Computed values

## orthorhombic CoSn4 (Ccce, orthorhombic), (010) face, t_film = 23.0 Å
vdW-DF3-opt1 results
remark: doubtful
density of states within about 0.2 eV of the Fermi energy: 0.389 states/eV per atom

## monoclinic Sn7Si5 (Pm, monoclinic), Mn substitutional on Si (site 4 of 5), substituted fraction x = 1/10
r²SCAN0 results
remark: doubtful: the moment doesn't fit the electron count, so bands are partly filled on this k-mesh
theoretical gap between the highest occupied and lowest unoccupied levels: 0.000 eV
total spin moment m_s of the cell: 3.75 μ_B
maximum site-projected spin moment: 4.330 μ_B

## orthorhombic Ca2Pd4Ge3Si (C222, orthorhombic)
HSE06 results
density of states within about 0.4 eV of the Fermi energy: 0.356 states/eV per atom

## trigonal WMoCuAl9 (P312, trigonal)
r2SCAN results
lattice parameter a: 4.862 angstrom
length of lattice vector c: 8.711 angstrom

## CsRbPdS2 (Imm2), (010) surface, 11.0 Å film
HSE06 results
ionization energy: 4.46 eV

## rhombohedral Sn2SSe3 (R-3m, rhombohedral), nanosheet, 2 layers thick
r²SCAN+rVV10 results
electron affinity χ: 5.50 eV

## trigonal Ga4NP2As (P3m1, trigonal)
LDA results
density of states within about 0.2 eV of the Fermi energy: 0.068 states/eV per atom

## alpha-quartz germanium dioxide, W substitutional on Ge, substituted fraction x = 1/9
LDA results
remark: doubtful: it includes the strain energy of another functional's geometry
substitutional energy: 1.53 eV

## monoclinic Tl2HSBr (P2_1/m, monoclinic), (100) face, t_film = 12.0 Å
HSE06 results
γ_surf: 0.06 J m-2

## monoclinic Hf3Zr3C2P2 (Cm, monoclinic)
WC results
density of states within about 0.4 eV of the Fermi energy: 0.420 states/eV per atom

## orthorhombic Y2Ni3 (Cmce, orthorhombic), (110) face, t_film = 8.8 Å
HSE12s results
remark: doubtful: it includes the strain energy of another functional's geometry
γ_surf: 1.47 J m-2

## tetragonal CaCuPtGe2 (I-4m2, tetragonal), neutral vacancy on the Ca sublattice, 25-atom supercell, referenced to the pure elements
PET-OMat-S (machine-learned potential) results
formation energy: 2.96 eV